Calculated properties

Compound; Symmetry; Method; Result
CuAuAl2; Pmm2; r²SCAN; "magnitude of CQ(Au) 195 MHz; highest pure quadrupole resonance frequency of gold 101 MHz"
BaCrSeO6; C2; r²SCAN+SOC; "magnetic anisotropy constant K 0.040 MJ/m³; E_MCA 0.031 meV per magnetic atom"